Calculations on a neutral niobium monovacancy (VNb) (site 1 of 3) in Nb5Ge [Cmmm, orthorhombic] (supercell of 24 atoms, under germanium-rich conditions) with SevenNet-0 (machine-learned potential) (remark: doubtful: it relaxed to a cell whose proportions differ from the given one's by over 8%) yield a defect formation enthalpy ΔHf of 1.55 eV.
With r2SCAN+SOC, we obtain for a neutral carbon monovacancy (VC) in Ti2GaC [R-3m, rhombohedral] (28-atom cell, chemical potentials of the pure elements) (remark: doubtful: it includes the strain energy of another functional's geometry) a defect formation enthalpy ΔHf of 3.43 eV.
With r2SCAN+D3(BJ), we obtain for a neutral boron self-interstitial (B_i) in Al3B5N5P3 [Cm, monoclinic] (32-atom cell, chemical potentials of the pure elements) a defect formation enthalpy ΔHf of 1.22 eV.
Calculations on a neutral Te vacancy (site 6 of 7) in Cd7ZnSeTe7 [R3m] (48-atom cell, from the pure elements) with r2SCAN yield a defect formation enthalpy ΔHf of 2.78 eV.
Calculations on a neutral nitrogen monovacancy (VN) (next to 2 Ge, 1 Hf and 1 Si) in HfGe3Si2N8 [R3m, rhombohedral] (28-atom cell, chemical potentials of the pure elements) with r2SCAN yield a defect formation enthalpy ΔHf of 3.03 eV.
Calculations on a neutral antimony antisite on the indium site (SbIn) (next to 1 As, 2 P and 1 Sb) in In8P6AsSb [Amm2, orthorhombic] (32-atom cell, chemical potentials of the pure elements) with optB86b-vdW (remark: doubtful: it includes the strain energy of another functional's geometry) yield a defect formation enthalpy ΔHf of 1.77 eV.
With PBEsol, we obtain for a neutral indium antisite on the gallium site (InGa) (site 3 of 3) in InGa5P6 [P-4m2, tetragonal] (24-atom cell, chemical potentials of the pure elements) a defect formation enthalpy ΔHf of 0.55 eV.
With optB88-vdW, we obtain for a neutral carbon monovacancy (VC) (site 2 of 3) in Si3C2Ge [C222, orthorhombic] (24-atom cell, chemical potentials of the pure elements) (remark: doubtful: it includes the strain energy of another functional's geometry) a defect formation enthalpy ΔHf of 0.50 eV.
With LDA, we obtain for a neutral yttrium monovacancy (VY) (next to 2 Al and 4 Cl) in Y4AlCl5 [P-1, triclinic] (30-atom cell, chemical potentials of the pure elements) (remark: doubtful: it includes the strain energy of another functional's geometry) a defect formation enthalpy ΔHf of 1.19 eV.
With PET-MAD-S 1.6 (machine-learned potential), we obtain for a neutral arsenic self-interstitial (As_i) in Ga3Al3As2Sb4 [Pmm2, orthorhombic] (24-atom cell, chemical potentials of the pure elements) a defect formation enthalpy ΔHf of 2.42 eV.
Calculations on a neutral zirconium monovacancy (VZr) in Zr2Br3Cl3 [P-62m, hexagonal] (24-atom cell, chemical potentials of the pure elements) with HSE06+D3(BJ) (remark: doubtful: it includes the strain energy of another functional's geometry) yield a defect formation enthalpy ΔHf of 1.79 eV.
With r2SCAN, we obtain for a neutral titanium antisite on the molybdenum site (TiMo) (8-fold site) in TiTaMo2 [P4mm, tetragonal] (32-atom cell, chemical potentials of the pure elements) a defect formation enthalpy ΔHf of 0.17 eV.
With PBEsol, we obtain for a neutral palladium antisite on the iron site (PdFe) in FePd7 [Fm-3m, cubic] (supercell of 32 atoms, under iron-rich conditions) a defect formation enthalpy ΔHf of 0.20 eV.
Calculations on a neutral molybdenum antisite on the niobium site (MoNb) in Nb3Mo5 [Im-3m, cubic] (supercell of 32 atoms, under niobium-rich conditions) with r2SCAN yield a defect formation enthalpy ΔHf of 0.41 eV.
With PBEsol+D3(BJ), we obtain for a neutral O vacancy (site 1 of 4) in Mg7ZnO8 [P4/mmm] (32-atom cell, from the pure elements) (remark: doubtful: it includes the strain energy of another functional's geometry) a defect formation enthalpy ΔHf of 6.33 eV.
With r2SCAN+D4, we obtain for a neutral tellurium monovacancy (VTe) in SrTe2 [I4/mcm, tetragonal] (supercell of 48 atoms, under tellurium-rich conditions) a defect formation enthalpy ΔHf of 1.06 eV.